Simulation summary

| compound | system | method | E_vac − EF [eV] |
|---|---|---|---|
| Mg3Au | film with its surfaces parallel to the (0001) planes, ~13 Å thick, outermost Mg replaced by Hg | DFT (PBEsol) | 4.26 |